Calculated properties

amorphous InGaZnO4 (cooled at 270 K/ps), O atom (bonded to 1 In and 2 Ga; 1.73 Å from the defect) at interstitial H (charge +1; as a hydroxyl; nearest metals Ga at 2.4 Å, Zn at 2.6 Å, Ga at 2.6 Å, In at 2.7 Å and In at 2.7 Å) / DFT-r2SCAN (remark: such values missed their lab check; a learned potential made the glass) / quadrupole coupling C_Q of ¹⁷O 3.89 MHz / field-gradient asymmetry η 0.17